Simulation summary

[PET-OMat-S (machine-learned potential)] Hf₂ZrNbO₈ (Pmm2), -0.8% biaxial strain in the (001) plane: strain-induced change in total energy = 2.421 meV per atom, average in-plane normal stress (+ tensile, − compressive) = -4.367 GPa
[Buckingham (force field)] TiO2(B) (C2/m), +3% biaxial strain in the (001) plane, other dimensions held: strain-induced change in total energy = 25.88 meV per atom, average in-plane normal stress (+ tensile, − compressive) = 10.56 GPa
[SevenNet-l3i5 (machine-learned potential)] Ca₃CdF₈ (Cmmm), -3% uniaxial strain along [001]: strain-induced change in total energy = 3.201 meV per atom, σ (uniaxial, tension positive) = -2.452 GPa
[GFN1-xTB (tight binding)] SnSi₄Ge₅ (Cm), +1.2% biaxial strain in the (010) plane: strain-induced change in total energy = 2.932 meV per atom, average in-plane normal stress (+ tensile, − compressive) = 1.623 GPa